| Crystal | Case | Theory | Result |
|---|---|---|---|
| gaseous ReMe3 | name: trimethylrhenium | ωB97M-V//ωB97X-D3(BJ) | Re 5d component of the MO emptied upon vertical ionization 75 %; Re 6s component of the MO emptied upon vertical ionization 20 %; √⟨r²⟩ of the orbital emptied upon vertical ionization 1.4 angstrom |
| gaseous ReO2Cl2 | name: dichlorodioxorhenium | ωB97M-V//ωB97X-D3(BJ) | Re 5d component of the MO emptied upon vertical ionization 52 %; Cl 3p component of the MO emptied upon vertical ionization 28 %; O 2p component of the MO emptied upon vertical ionization 16 %; √⟨r²⟩ of the orbital emptied upon vertical ionization 1.7 angstrom |